Calculated properties

formula, symmetry, method, remark, net spin moment [μB per atom]
TlLa7GaAl7O24, "R3, rhombohedral", r2SCANh, -, 0.00
Nb2O5, "P21/c, monoclinic", r2SCAN, -, 0.00
Hf3O3N2, "Cmcm, orthorhombic", r2SCANh, -, 0.00
Nd6Y6B5I49, "C2, monoclinic", r2SCAN, 4f moments left out, 0.00